Simulation summary

| compound | space group | functional | remark | hole effective mass (harmonic mean over directions) [m₀] |
|---|---|---|---|---|
| tetragonal CsNaF2 | P4/mmm | DFT-PBEsol | doubtful | 1.337 |